{"formula": "Sc3MoN4", "sg": "I-43m", "case": "wavelength: 670, thickness: 2500, diameter: 30, bias: 5, gap: HSE06, bands: semilocal", "xc": "a photodiode's simulation (drift-diffusion, with HSE06's gap and AMSET on r2SCAN's bands)", "quantum efficiency at a wavelength of 670 nm [%]": 100}